Calculated properties

otherwise H-terminated Si(001)-(2×1), reaction Si3H8(g) → SiH(SiH3)2* + H* (dissociative adsorption; SiH(SiH3)2 goes to the Ge atom and H to the Si atom) at the two atoms of one dimer (bare Si and bare Ge), 2.36 nm² slab cell / r2SCAN+rVV10 / zero-point correction to the activation barrier (from the adsorbed state): -0.03 eV / zero-point correction to the transition-state energy (relative to the separated reactants): 0.00 eV / zero-point correction to the adsorption energy before reaction: 0.03 eV / zero-point correction to the reaction energy (from the separated reactants to the product): 0.05 eV
Si(001)-(2×1) with no spectator adsorbates around the reaction site, reaction SiCl2* → SiCl* + Cl* (decomposition of an adsorbed fragment; the group's Cl moves to a surface Si atom that is two bonds from its site) bridging the two atoms of one dimer (Si and Si), 2.36 nm² slab cell / r2SCAN+rVV10 / zero-point correction to the activation barrier: -0.02 eV
a-SiO2 surface with OH coverage of 4.1 nm⁻², etch step (*O)2Si(OH)2 + HF(g) → (*O)SiF(OH)2 + *OH (HF breaking the Si-O back bond; once the site has reacted with 1 H2O), reacting Si initially has O nearest neighbors at 1.61, 1.63, 1.63 and 1.63 Å and loses its bond to the one at 1.63 Å, 1.45 nm² cell / r2SCAN+rVV10 (remark: one patch of a glass that a learned potential made; one site of one small amorphous model; the surface is metastable, as it has a lower form) / zero-point correction to the activation barrier (from the adsorbed state): -0.03 eV / zero-point correction to the transition-state energy (relative to the separated reactants): 0.05 eV / zero-point correction to the adsorption energy before reaction: 0.08 eV / zero-point correction to the reaction energy (from the separated reactants to the product): 0.07 eV